Computed values

When Ta3Nb3Si4 (space group Amm2) is calculated with MACE-MPA-0 (machine-learned potential) (remark: without LO-TO splitting), the highest zone-center phonon frequency is 416 cm-1. When cubic Ca3F3N (space group Pm-3m, no. 221) is calculated with PET-MAD-S 1.6 (machine-learned potential) (remark: without LO-TO splitting), the highest zone-center phonon frequency is 378 cm-1. When tetragonal lanthanum copper oxyselenide (space group P4/nmm, no. 129) (at the lattice parameters of LaCuOTe) is calculated with r²SCAN (remark: without LO-TO splitting), the highest zone-center phonon frequency is 411 cm-1. When AlGa (space group P4/mmm) (at 4 GPa) is calculated with GGA-PBE (remark: without LO-TO splitting), the highest zone-center phonon frequency is 262 cm-1.